First-principles data

1. RbAu (Pm-3m, cubic), (3 2 1) facet: r²SCAN E_surf 0.21 J/m2
2. In6B (P-3m1, trigonal): r²SCAN volume 23.7 A^3/atom
3. Mg4TiN4 (P-1, triclinic): HSE06 computed minimum direct band gap 2.90 eV
4. La4Fe6O15 (Cm), (201) surface: r²SCAN E_surf 1.14 J/m2